First-principles data

The recoil ejection of HfCl3 from the surface of initially bare amorphous HfO2, then modified (O replaced by 2 Cl: 7.5 per nm²) (kick along the outward normal to the group HfCl3 as a whole, which has 3 Hf-Cl bonds to the surface and whose Hf lies 1.39 Å below the highest atom, 1.19 nm² cell at 0 K, one trajectory after a recoil of 4.456 eV, the departing fragment being the kicked atoms with any ligands that hung on them, less any that have broken away) was studied in r2SCAN molecular dynamics (remark: a learned potential made the glass), where its normal kinetic energy of the departing fragment at 32.04 fs equals 4.04 eV, its normal kinetic energy of the departing fragment at 62.04 fs equals 3.45 eV, its normal kinetic energy of the departing fragment at 95.04 fs equals 2.95 eV, its normal kinetic energy of the departing fragment at 134.04 fs equals 2.43 eV, its normal kinetic energy of the departing fragment at 173.04 fs equals 2.06 eV and its normal kinetic energy of the departing fragment at 218.04 fs equals 1.68 eV.
Within r2SCAN molecular dynamics, the recoil ejection of SiF3 from the surface of H-covered Si(111) (one H on each first-layer Si) after incorporating 5.2 HF units per nm² of surface (kick along the outward normal to the group SiF3 as a whole, which has 1 Si-Si bond to the surface and whose Si lies 1.13 Å below the highest atom, 1.15 nm² cell at 0 K, one trajectory after a recoil of 6.271 eV, the departing fragment being the kicked atoms with any ligands that hung on them, less any that have broken away) is found to have a normal kinetic energy of the departing fragment at 146.8 fs of 0.70 eV and a normal kinetic energy of the departing fragment at 191.8 fs of 0.32 eV.
The recoil ejection of WH from the surface of tungsten (110) (clean starting surface, added hydrogen coverage 3.5 nm⁻²) (recoil of 10.88 eV along the outward normal given to the entire WH group with the ligands it shares with neighbours, 10 W–W and 2 H–W bonds to the surface, W 1.06 Å beneath the top atom, cell area 0.85 nm², 0 K, one trajectory, leaving fragment counted as the kicked atoms and ligands that stayed on, excluding any that detached) was studied in r2SCAN molecular dynamics, where its normal kinetic energy of the departing fragment at 16.19 fs equals 9.62 eV, its normal kinetic energy of the departing fragment at 31.59 fs equals 8.12 eV, its normal kinetic energy of the departing fragment at 51.39 fs equals 6.22 eV, its normal kinetic energy of the departing fragment at 71.19 fs equals 4.40 eV, its normal kinetic energy of the departing fragment at 97.04 fs equals 2.89 eV and its normal kinetic energy of the departing fragment at 131.55 fs equals 1.67 eV.
The recoil ejection of Si(OH) from the surface of amorphous Si2N2O with 1.7 NH2, 3.4 OH and 3.4 NH per nm² (kick along the outward normal to the group Si(OH) as a whole, which has 1 Si-O and 2 Si-N bonds to the surface and whose Si lies 2.26 Å below the highest atom, 1.18 nm² cell at 0 K, one trajectory after a recoil of 21.47 eV, the departing fragment being the kicked atoms with any ligands that hung on them, less any that have broken away) was studied in r2SCAN molecular dynamics (remark: a learned potential made the glass), where its normal kinetic energy of the departing fragment at 67.68 fs equals 1.48 eV, its normal kinetic energy of the departing fragment at 87.48 fs equals 2.09 eV, its normal kinetic energy of the departing fragment at 105.2 fs equals 1.23 eV and its normal kinetic energy of the departing fragment at 126.77 fs equals 1.60 eV.